BaHfO8V2 [No. 164]
functional: PET-MAD-S 1.6 (machine-learned potential)
V/N: 16.6 Å³ per atom

LuOsSi3 [No. 107]
functional: MACE-MPA-0 (machine-learned potential)
second-order elastic constant C44: 32.17 GPa
ν (Hill average): 0.390
v_L (polycrystal): 4.400 km s⁻¹
v_t (polycrystal): 1.867 km s⁻¹
θ_D from elastic constants: 244.6 K

LuH2Br [R-3m]
functional: HSE06+D3(BJ)
lowest ω_opt(Γ) (< 0 if imaginary): 48.13 cm^-1

CuPd3W2 [No. 25]
functional: HISS
electronic DOS in a window of about ±0.2 eV centered on the Fermi energy: 0.361 states/eV per atom